formula	space group	theory	result
MgMnO6Ti2	R3	HSE06 hybrid DFT	E (HSE06) 214 GPa; modulus of elasticity in shear 82.3 GPa; bulk modulus K at the HSE06 level 178 GPa
Gd2O4Sr	Pnma	HSE06 hybrid DFT	E (HSE06) 154 GPa; G_HSE06 61 GPa; bulk modulus 109 GPa